At the r²SCAN+rVV10 level, C9H10Br2N2O3 [P-1] shows an elastic stiffness C24 of 6.8 GPa, an elastic stiffness C25 of 2.7 GPa, an elastic stiffness C26 of -1.2 GPa, an elastic stiffness C34 of 0.5 GPa, an elastic stiffness C35 of 2.2 GPa and an elastic stiffness C36 of 1.5 GPa.
At the DFT-r2SCAN level, ZnV₄C₂As [No. 187] shows an elastic stiffness C11 of 341 GPa, an elastic stiffness C12 of 86.5 GPa, an elastic stiffness C13 of 123 GPa, an elastic stiffness C33 of 291 GPa and an elastic stiffness C44 of 134 GPa.
At the DFT-r2SCAN level, In₂RhBa₂ [No. 12] shows an elastic stiffness C11 of 38.3 GPa, an elastic stiffness C12 of 24.3 GPa, an elastic stiffness C13 of 19.6 GPa, an elastic stiffness C22 of 41.6 GPa, an elastic stiffness C23 of 32.4 GPa and an elastic stiffness C33 of 67.4 GPa.
At the DFT-r2SCAN level, AgMg₂Sr₈ [No. 12] shows an elastic stiffness C11 of 23.5 GPa, an elastic stiffness C12 of 10.2 GPa, an elastic stiffness C13 of 12.4 GPa, an elastic stiffness C22 of 28.0 GPa, an elastic stiffness C23 of 10.4 GPa and an elastic stiffness C33 of 26.5 GPa.